Calculations on a complex of B replacing Mg and B replacing Mg in rocksalt magnesia (charge -1, spin 1/2, about C2v symmetry, nucleus: O with 5 Mg at 1.91 to 2.06 Å, 2.54 Å from the atom with the most spin, mean of 2 alike) with HSE06 hybrid DFT yield a l = 1 component of the spin population in the atom's PAW sphere of 0.056 electrons.
Calculations on a complex of Zn replacing Al and Zn replacing Al in alpha-aluminum oxide (charge -1, spin 1/2, about C1 symmetry, nucleus: O with 3 Al at 1.82 to 1.92 Å and 1 Zn at 1.95 Å, 2.65 Å from the atom with the most spin) with HSE06 hybrid DFT (remark: HSE06, which gave the structure, may spread the hole too far) yield a l = 1 component of the spin population in the atom's PAW sphere of 0.026 electrons.